According to HSE06, a nearest-neighbor V_C–V_Si pair in 4H-silicon carbide (P6_3mc) (4H polytype, charge 0, spin 1, on the hexagonal site of Si and the quasi-cubic site of C, about Cs symmetry, nucleus: C with 3 Si at 1.83 Å, with the most spin, mean of 3 alike) (remark: the ground state is unsure) has an isotropic HFCC for ¹³C of 68.5 MHz, an axial component b of the carbon-13 hyperfine tensor (A∥ = a + 2b) of 23.0 MHz, a Voronoi spin population of the atom of 0.532 electrons, a PAW-sphere s spin population of the atom of 0.028 electrons and a PAW-sphere p spin population of the atom of 0.264 electrons.
At the DD-PBE0 on HSE06 geometries level, a nearest-neighbor O_C–V_C pair in diamond (carbon) (charge -2, spin 1, about Cs symmetry, nucleus: C with 4 C at 1.54 to 1.55 Å, 5.14 Å from the atom with the most spin, mean of 2 alike) shows an isotropic HFCC for ¹³C of 13.5 MHz, an axial component b of the carbon-13 hyperfine tensor (A∥ = a + 2b) of 1.75 MHz and a Voronoi spin population of the atom of 0.027 electrons.